orthorhombic Zr2S (Cmcm, no. 63) was studied in PET-OMat-S (machine-learned potential), where its average volume per atom equals 20 A^3/atom.

Sc3Pd2 (P4/mmm) was studied in r2SCAN, where its average volume per atom equals 19 A^3/atom.

tetragonal ordered Si0.5Ge0.5C (P-4m2, no. 115) was studied in PET-OMat-S (machine-learned potential), where its average volume per atom equals 11 A^3/atom.

tetragonal Hf3Ru2Pd (P4/mmm, no. 123) was studied in PBEsol, where its average volume per atom equals 17 A^3/atom.

Zr2PtGe2 (C2/m) was studied in SevenNet-0 (machine-learned potential), where its average volume per atom equals 18 A^3/atom.

Within PBEsol, monoclinic BiSb7P6Se2 (Cm, no. 8) is found to have an average volume per atom of 24 A^3/atom.

rhombohedral Pt2Ag3 (R-3m, no. 166) was studied in EAM (force field), where its average volume per atom equals 16 A^3/atom.

YScPd (P-62m) was studied in PET-OMAD-S (machine-learned potential), where its average volume per atom equals 22 A^3/atom.

K4CuAgSbBi (Cm) was studied in PBEsol+U, where its average volume per atom equals 33 A^3/atom.

Within PBEsol, hexagonal NiPdSi (P-62m, no. 189) is found to have an average volume per atom of 12 A^3/atom.

Within rev-vdW-DF2, triclinic CuAg3N4C4O4 (P-1, no. 2) is found to have an average volume per atom of 15 A^3/atom.

Within PET-OMat-S (machine-learned potential), hexagonal Pt2Te (P6_3/mmc, no. 194) is found to have an average volume per atom of 20 A^3/atom.

Cd6Te5Se (Cm) was studied in r2SCAN, where its average volume per atom equals 34 A^3/atom.

Within EAM (force field), monoclinic PdAu5 (P2/m, no. 10) is found to have an average volume per atom of 17 A^3/atom.

Within MS-PBEl, tetragonal Cd2PbGeP4 (I-4, no. 82) is found to have an average volume per atom of 25 A^3/atom.

Within AM05, rhombohedral Cu3NiTeSe3 (R3m, no. 160) is found to have an average volume per atom of 20 A^3/atom.